DFT results

Calculations on Ti3Pt4Al (Pmma) with r2SCAN yield a distance between the nearest titanium and platinum atoms of 2.72 Å and a distance between the nearest platinum and aluminum atoms of 2.73 Å.
Calculations on Li2AgRhBr6 (R3) with r2SCAN + spin-orbit coupling yield a SOC-corrected r2SCAN band gap of 1.43 eV.
Calculations on Tm3GaO6 (Cmc21) with r2SCAN yield a ΔE(VB1–VB2) of 0.08 eV.
With r2SCAN+rVV10, we obtain for CaMg2I6 (C2/m) a distance between the nearest magnesium and iodine atoms of 2.92 Å and a distance between the nearest calcium and iodine atoms of 3.09 Å.
Calculations on NbCoCuAl (F-43m) with r2SCAN yield an Im ε_inter at ħω = 3 eV of 17 and an Im ε_inter at ħω = 5 eV of 9.9.
With r2SCAN, we obtain for Y2Se2S (Cmcm) a me* (DOS) of 0.59 m_0, an effective density of states in the conduction band at 300 K of 1.1e+19 per cm³, an energy offset of the second conduction band from the first of 0.63 eV, an effective mass of holes of 0.60 m_0, a hole density-of-states effective mass of 0.66 m_0 and an effective density of states at the valence band edge at 300 K of 1.3e+19 per cm³.
Calculations on YAl2 (P63/mmc) with r2SCAN yield a minimum Al–Al interatomic distance of 2.71 Å and a distance between the nearest yttrium and aluminum atoms of 3.23 Å.
Calculations on RbY(SeO3)2 (Pnma) with r2SCAN yield an average electron effective mass of 3.90 m_0.
Calculations on RhGaGe (Ima2) with r2SCAN yield a number of electrons in occupied 4s states per Ge atom of 1.4, an EF-referenced center of mass of the occupied Ge 4s partial DOS of -8.37 eV, a number of electrons in occupied 4p states per Ge atom of 2.5 and an EF-referenced center of mass of the occupied Ge 4p partial DOS of -3.82 eV.
Calculations on LaY3Ti4O12 (Pm) with r2SCAN+U shifted to the HSE06 gap yield a long-wavelength refractive index of 2.23, a clamped-ion dielectric permittivity ε(∞) of 4.98, an index of refraction at 589 nm of 2.47, a long-wavelength refractive-index anisotropy of 0.097, a Δn at 589 nm of 0.267 and a photon energy at which the direct absorption coefficient reaches 1 μm⁻¹ of 2.33 eV.
Calculations on Rb3U2PuS6 (C2/m) with r2SCAN+rVV10 yield a U 6d partial density of states at the Fermi level per eV per U atom of 0.13, a U 5f partial density of states at the Fermi level per eV per U atom of 0.50, a Pu 6d partial density of states at the Fermi level per eV per Pu atom of 0.075, a Pu 5f partial density of states at the Fermi level per eV per Pu atom of 1.21 and a S 3p partial density of states at the Fermi level per eV per S atom of 0.029.
With r2SCAN+rVV10, we obtain for BaMnSn2Se4 (Cmcm) a largest local spin moment inside an integration sphere of 4.16 μ_B.
With r2SCAN, we obtain for Hf4PtGe (P4/mcc) a number of electrons in occupied 4p states per Ge atom of 3.1 and an EF-referenced center of mass of the occupied Ge 4p partial DOS of -3.25 eV.
With r2SCAN, we obtain for skutterudite CoAs3 (Im-3) a cobalt electric field gradient (Vzz) of -2.25 ×10²¹ V/m², an asymmetry parameter of the electric field gradient at Co of 0.00, a Co quadrupolar coupling magnitude of 22.9 MHz, a maximum cobalt nuclear quadrupole resonance (NQR) frequency of 4.90 MHz, an arsenic electric field gradient (Vzz) of -13.9 ×10²¹ V/m² and an asymmetry parameter of the electric field gradient at As of 0.66.
Calculations on V2W3Cr2 (R-3m) with r2SCAN yield a stiffness coefficient c11 of 365 GPa, a stiffness coefficient c12 of 142 GPa, a stiffness coefficient c13 of 145 GPa, a stiffness coefficient c33 of 280 GPa, a stiffness coefficient c44 of 132 GPa and a stiffness coefficient c14 of -24.0 GPa.
With r2SCAN+rVV10 shifted to the HSE06 gap, we obtain for ZnIn2Se4 (R3m) an index of refraction at 589 nm for light polarized perpendicular to the c-axis of 3.13 and a n (E ∥ c, λ = 589 nm) of 3.70.
Calculations on NbNiRuGa (I-4m2) with r2SCAN yield a resistivity–mean free path product along the worst axis of 88.9 ×10⁻¹⁶ Ω m².
With r2SCAN, we obtain for Sc5Ru4Rh (P4/mmm) a real part of the dielectric constant at a wavelength of 633 nm of 3.6 and an imaginary relative permittivity (2nk) at 633 nm of 8.7.
With r2SCAN, we obtain for Ga2Al2Sn (I4/mmm) a density of states at the Fermi energy including spin-orbit interaction of 0.31 per eV per atom.
Calculations on Zn(NO3)2 (Pa-3) with r2SCAN yield an avg. Bader charge (Zn) of 1.47 e, an avg. Bader charge (N) of 0.93 e and an avg. Bader charge (O) of -0.55 e.
With r2SCAN, we obtain for CuPtIrS4 (Imma) a formation energy of -0.51 eV atom⁻¹.
With r2SCAN, we obtain for PbTiO3 (R-3c) an effective mass of electrons in the (001) plane of 0.77 m_0 and a conduction-band effective mass along c of 0.76 m_0.
Calculations on BaSr5Zn6 (Cmmm) with r2SCAN yield an incompressibility of 27 GPa.
Calculations on Li2LaBiSe4 (P2/m) with r2SCAN+rVV10 yield an average electron effective mass of 0.37 m_0.